First-principles data

Formula  Case  Method  Remark  Result
tetragonal MoSi2(110) ∥ Ru(0001) coincidence interface with Si on an Mo site  antisite coverage of one per 1.24 nm², surface unit cells matched 7:19, relative rotation 4.2°, 1.6% and 1.3% strain on Ru  r²SCAN  not checked against measurements; an idealized interface, with no sites tried inside the Ru; a lower structure may exist; a lower, rearranged form isn't counted  E_seg at the most stable segregation site, relative to a substitutional site in bulk MoSi2 (negative if bound) -3.65 eV
substitutional P on an Si site at the coincidence interface between tetragonal MoSi2(110) and O-terminated α-quartz SiO2(0001)  one solute atom per 1.59 nm², with SiO2 strained 4.4% and 4% to fit a 9:7 surface-cell match at 19° rotation  RPBE  not checked against measurements; an idealized interface, with no sites tried inside the SiO2; the partner has distorted  E_seg at the most stable segregation site, relative to a substitutional site in bulk MoSi2 (negative if bound) -0.61 eV
tetragonal MoSi2(110) ∥ Ti(0001) coincidence interface with Al on an Mo site  solute substituted into the most open Mo site, one per 0.71 nm², 4:9 surface cells matched, rotation angle 0.1°, Ti strains 2.8% and 2.5%  r²SCAN  not checked against measurements; an idealized interface, with no sites tried inside the Ti  solute binding energy relative to a substitutional site in bulk MoSi2, negative if bound -2.53 eV
As substituting for Si at the coincidence interface of tetragonal MoSi2(110) with TiN(001)  one solute atom per 1.06 nm², matched at 6:12 surface cells, rotated by 1.7°, TiN strained by 2.7% and -3.8%  RPBE  not checked against measurements; an idealized interface, with no sites tried inside the TiN  E_seg at the most stable segregation site, relative to a substitutional site in bulk MoSi2 (negative if bound) -0.65 eV